crystal; symmetry; system; functional; remark; result
beta-Si3N4; P63/m; P on Si's site next to P on Si's site, charge 0, atom: P with 3 N at 1.72 to 1.77 Å, part of the defect; r2SCAN ΔSCF; such values missed their lab check, which had only other elements; "P 2p core-level shift with respect to P_Si in the +1 charge state -3.01 eV; P 2p BE shift due to initial-state effects, relative to the P-on-Si defect at q = +1 -2.95 eV; final-state screening term in ΔEB(P 2p) relative to P_Si(q = +1) -0.06 eV"
molybdenite (molybdenum disulfide); No. 194; oxygen-phosphorus pair (O_S–P_S), 2H polytype, at the measured lattice, charge -1, atom: P with 3 Mo at 2.44 Å and 1 O at 2.81 Å, part of the defect; HSE06 ΔSCF on r2SCAN geometries; such values missed their lab check, which had only other elements; P 2p core-level shift with respect to P_S in the -1 charge state 0.01 eV
HfO₂ on the In-terminated InP(001) surface; -; "P atom (bonded to 4 In at 2.55 to 2.56 Å; 7.9 Å into the InP from the interface) in a stack"; PBEsol ΔSCF on HSE06 geometries; "atoms' shifts narrowly missed their lab check; one small model of the interface"; "P 2p binding energy shift relative to the average inside the InP layer 0.00 eV; initial-state contribution to the P 2p core-level shift relative to the mean line inside the InP 0.00 eV; P 2p binding-energy shift due to final-state effects (reference: average line inside the InP) 0.00 eV"
4H-silicon carbide; -; phosphorus-carbon pair (P_Si–Cᵢ), 4H polytype, charge -1, on the Si site with 4 C at 1.89 to 1.90 Å, atom: P with 4 C at 1.62 to 1.83 Å, part of the defect; PBEsol ΔSCF on r2SCAN geometries; such values missed their lab check, which had only other elements; P 2p core-level shift with respect to P_Si in the +1 charge state -1.93 eV
GaP (gallium phosphide); -; hydrogen interstitial (Hᵢ), charge +1, atom: P with 1 H at 1.42 Å and 3 Ga at 2.37 Å, 1.4 Å from the defect; HSE06 ΔSCF on r2SCAN geometries; such values missed their lab check, which had only other elements; change in phosphorus 2p binding energy from its perfect-crystal value 1.08 eV
InP (indium phosphide); -; indium–phosphorus divacancy (V_In–V_P), charge -2, atom: P with 3 In at 2.52 to 2.53 Å, 2.2 Å from the defect; HSE06 ΔSCF on r2SCAN geometries; "such values missed their lab check, which had only other elements; one k-point can split like atoms by about 0.3 eV"; change in phosphorus 2p binding energy from its perfect-crystal value -1.11 eV
GaN (gallium nitride); -; phosphorus-vacancy pair (P_N–V_N), charge +1, atom: P with 4 Ga at 2.21 to 2.23 Å, part of the defect; PBEsol ΔSCF on r2SCAN geometries; such values missed their lab check, which had only other elements; P 2p core-level shift with respect to P_Ga in the +2 charge state -5.30 eV
zincblende Si₀.₅Ge₀.₅; -; phosphorus-fluorine pair (P_Si–Fᵢ), an ordered alloy, charge 0, atom: P with 4 Ge at 2.37 to 2.45 Å and 1 F at 2.57 Å, part of the defect; r2SCAN ΔSCF; "such values missed their lab check, which had only other elements; one k-point can split like atoms by about 0.3 eV"; "P 2p core-level shift with respect to P_Ge in the +1 charge state -0.66 eV; P 2p BE shift due to initial-state effects, relative to the P-on-Ge defect at q = +1 -0.46 eV; final-state screening term in ΔEB(P 2p) relative to P_Ge(q = +1) -0.20 eV"
Si₂N₂O (disilicon dinitride oxide); No. 36; boron-phosphorus pair (B_Si–P_Si), charge 0, atom: P with 1 O at 1.48 Å and 3 N at 1.68 Å, part of the defect; r2SCAN ΔSCF; such values missed their lab check, which had only other elements; "P 2p core-level shift with respect to P_Si in the +1 charge state -1.90 eV; P 2p BE shift due to initial-state effects, relative to the P-on-Si defect at q = +1 -1.97 eV; final-state screening term in ΔEB(P 2p) relative to P_Si(q = +1) 0.07 eV"
2H-tungsten diselenide; -; phosphorus-hydrogen pair (P_Se–Hᵢ), 2H polytype, at the measured lattice, charge 0, atom: P with 1 H at 1.41 Å, 3 W at 2.38 Å and 1 Se at 3.05 Å, part of the defect; PBEsol ΔSCF on r2SCAN geometries; such values missed their lab check, which had only other elements; P 2p core-level shift with respect to P_Se in the -1 charge state 1.59 eV
α-alumina; -; phosphorus on the aluminum site (P_Al), charge -4, atom: P with 2 O at 1.81 to 2.05 Å and 2 Al at 2.23 to 2.27 Å, part of the defect; r2SCAN ΔSCF; such values missed their lab check, which had only other elements; "P 2p core-level shift with respect to P_Al in the +2 charge state -11.02 eV; P 2p BE shift due to initial-state effects, relative to the P-on-Al defect at q = +2 -10.87 eV; final-state screening term in ΔEB(P 2p) relative to P_Al(q = +2) -0.15 eV"
InGaZnO₄ (IGZO); No. 10; phosphorus on the oxygen site (P_O), Ga and Zn ordered in rows, charge +1, on the O site with 2 Ga at 1.90 Å and 2 Zn at 1.99 to 2.34 Å, atom: P with 1 O at 1.71 Å, 1 Zn at 2.15 Å and 2 Ga at 2.28 Å, part of the defect; HSE06 ΔSCF on r2SCAN geometries; such values missed their lab check, which had only other elements; P 2p core-level shift with respect to P_O in the -1 charge state 2.96 eV